Formula; Symmetry; Theory; Optical absorption per unit volume of a small spherical particle in water between 400 and 700 nm [μm²/μm³]; Optical absorption per unit volume of a small spherical particle in water between 700 and 1350 nm [μm²/μm³]
YPd6Au2; P42/mnm; r²SCAN; 17; 6.0
Pt-Cu-Ga compound Pt2Cu5Ga; Pbam, no. 55; r²SCAN; 20; 3.4
barium platinum indium germanide BaPtIn2Ge; I4mm, no. 107; r²SCAN; 18; 7.2
CaIn5; Cmmm; r²SCAN; 7.3; 1.7
Y3CS2; Immm, no. 71; r²SCAN; 13; 21
RbOs2O6 beta-pyrochlore; -; r²SCAN; 30; 9.2
Sr-Pd-Cu compound SrPdCu4; F-43m, no. 216; r²SCAN; 22; 3.5
Fe-Co-Ni-Al compound FeCoNiAl; F-43m, no. 216; r²SCAN; 13; 8.3
La2ZrPt4Ga3; P-4m2; r²SCAN; 19; 6.8
Ca-Y-Mg-Ga compound CaYMgGa; F-43m, no. 216; r²SCAN; 15; 6.3
Sc-Mg-Ga-Sn compound ScMgGaSn; Pmmm, no. 47; r²SCAN; 15; 4.9
Au-Zn-Ga compound Au6Zn8Ga; R-3, no. 148; r²SCAN; 15; 5.0
Hf-Zn-Al compound Hf2ZnAl3; R-3m, no. 166; r²SCAN; 11; 3.9
Tb2CoGa8; P4/mmm; r²SCAN; 11; 3.9
ordered Mg3In1.5Al0.5; P-3m1, no. 164; r²SCAN; 5.2; 1.2
Ca-Ni-Ga compound Ca3NiGa3; C2/m, no. 12; r²SCAN; 28; 4.8
Fe-Pt-Cu compound Fe4Pt5Cu; P4/mmm, no. 123; r²SCAN; 12; 5.2
niobium rhodium silicide Nb2RhSi2; P4/mbm, no. 127; r²SCAN; 12; 3.9
rock-salt ScP; Fm-3m; r²SCAN; 13; 3.9
Sr-Ni-Zn compound Sr3Ni2Zn4; C2/m, no. 12; r²SCAN; 24; 6.1
strontium palladium indium germanide Sr2Pd3InGe4; P-4m2, no. 115; r²SCAN; 25; 6.5
Sc2H4S; R-3m, no. 166; r²SCAN; 6.1; 3.6
magnesium iridium palladium silicide Mg4IrPdSi2; P-6m2, no. 187; r²SCAN; 16; 6.1
ScRu2Ga; Fm-3m; r²SCAN; 19; 5.1